Simulation summary

1. the transition state for diffusion of F into the Si/Ti-terminated TiSi(210) surface, axes b < c < a, the most weakly bound atom of an adsorbed layer of 5.1 F atoms/nm² (5 per cell), with the others left on the surface, between its most stable site on the surface and that up to 2.15 Å deep: rev-vdW-DF2 h_F above the clean-surface top atomic plane -1.01 Å, F–Ti nearest-neighbour distance 1.99 Å, F–Si nearest-neighbour distance 2.42 Å, distance d_F–F to the nearest neighbouring F of the overlayer 3.39 Å, q_Bader(F) -0.87 e
2. transition state for F diffusion into Ni/Si-terminated NiSi(010), axes b < a < c, 1.7 F atoms/nm², between its most stable site on the surface and that up to 2.15 Å deep: rev-vdW-DF2 (remark: the saddle leads to a state with a displaced host atom) h_F above the clean-surface top atomic plane -2.07 Å, F–Si nearest-neighbour distance 1.74 Å, F–Ni nearest-neighbour distance 2.14 Å, q_Bader(F) -0.88 e
3. subsurface F_i in TaSi₂(101̄2) (Si termination), adsorbate density 9.8 F nm⁻² (10/cell), lowest-energy subsurface position of the weakest-bound atom for depths down to 2.15 Å, remaining adsorbates on the surface: rev-vdW-DF2 (remark: the layer reconstructs the surface, and other reconstructions may be lower; metastable, as a structure with a displaced host atom lies over 1 eV lower) h_F above the clean-surface top atomic plane -2.07 Å, F–Si nearest-neighbour distance 1.82 Å, F–Ta nearest-neighbour distance 2.21 Å, distance d_F–F to the nearest neighbouring F of the overlayer 4.35 Å, q_Bader(F) -0.92 e
4. subsurface interstitial F under the Al/Ru-terminated RuAl(110) surface, the most weakly bound atom of an adsorbed layer of 5.3 F atoms/nm² (4 per cell), with the others left on the surface, most stable site 2.15 to 4.3 Å deep: rev-vdW-DF2 (remark: metastable, as a structure with a displaced host atom lies over 1 eV lower) h_F above the clean-surface top atomic plane -3.36 Å, F–Al nearest-neighbour distance 1.93 Å, F–Ru nearest-neighbour distance 2.07 Å, distance d_F–F to the nearest neighbouring F of the overlayer 5.91 Å, q_Bader(F) -0.93 e